GaRu$_4$Sc$_5$ (P4/mmm); r2SCAN+SOC; DOS within ~0.4 eV of E$_F$ 0.658 states/eV per atom